crystal	method	remark	electron barrier [eV]	hole barrier [eV]
Nb3B4(001) (Immm) contact to TaRuSb(110) (F-43m)	r²SCAN+rVV10 with HSE06 band edges	this method failed a lab check: a barrier's change between two metals on one substrate	0.737	0.509
Ta(110) (Im-3m) contact to Bi2Al4O9(100) (Pbam)	r²SCAN+rVV10 with HSE06 band edges	this method failed a lab check: a barrier's change between two metals on one substrate	0.653	3.21
I4/mmm Gd2BiO2(001) on I4/mmm Sr2ZnN2(001)	r²SCAN+rVV10 with HSE06 band edges	this method failed a lab check: a barrier's change between two metals on one substrate; 4f levels left out	0.441	1.18
ErSb(100) (Fm-3m) contact to NiO(100) (Fm-3m)	r²SCAN+rVV10 with HSE06 band edges	this method failed a lab check: a barrier's change between two metals on one substrate; 4f levels left out	2.17	2.46